Computed values

Formula; Case; Theory; Remark; Zero-point energy correction to the reaction energy, from separated reactants to product [eV]
Si(111), with one F on each top Si atom; etch step (*Si)3SiF + ClF(g) → (*Si)2SiF2 + *SiCl (ClF breaking the Si-Si back bond), 1.15 nm² cell; r2SCAN+rVV10; "a ligand bridges two atoms, which the equation doesn't show; other bonds change too"; 0.04